At the HSE06 level, hexagonal Mo2In3S7 (No. 174) shows a calculated band gap of 1.47 eV.
According to HSE06, cubic Pt3Mg2O8 (No. 212) has a calculated band gap of 2.75 eV.
At the r2SCANh level, triclinic Ta7Li4PoO22 (No. 1) shows a calculated band gap of 1.50 eV.
According to HSE06, monoclinic Zr2InTl3O10 (No. 11) has a calculated band gap of 1.88 eV.